GGA-PBEsol predicts that Co_i× in Ti5Co2 [C2/c] (28-atom supercell, Co-rich conditions) (remark: doubtful: it relaxed to a cell whose proportions differ from the given one's by over 8%) has an E_f of 0.00 eV.